Calculated properties

Calculations on the aqueous half-reaction [CeF4(H2O)4] + e⁻ ⇌ [CeF4(H2O)3]⁻ + H2O with PBE0-D3(BJ)/SMD//B3LYP-D4 with no outer waters and a literature proton hydration energy (remark: the same calculation in ωB97M-V/SMD missed its lab check; the method's mean absolute error on like measurements is 0.38 V) yield an E⁰ vs. standard hydrogen electrode of 0.56 V.
With CCSD(T)//ωB97X-D3(BJ), we obtain for the gas-phase dissociative ionization e⁻ + TeMe(OSiMe3) → Te(OSiMe3)⁺ + CH3 + 2 e⁻ (remark: not checked against measurements) a thermochemical threshold at 0 K of 10.14 eV.